Calculated properties

Calculations on a tetragonal IrRhCoAl3(110) slab (P4mm, tetragonal) (film thickness 8.3 Å) with r2SCAN+rVV10 yield a density of states N(E) averaged over approximately EF ± 0.2 eV of 0.361 states/eV per atom, a spin polarization near EF of -21.57 % and a largest on-site spin moment of 1.181 μB.
With DFT (r2SCAN), we obtain for a tetragonal Ir8Pd(100) slab (I4/mmm, tetragonal) (film thickness 8.1 Å) a density of states N(E) averaged over approximately EF ± 0.2 eV of 1.175 states/eV per atom.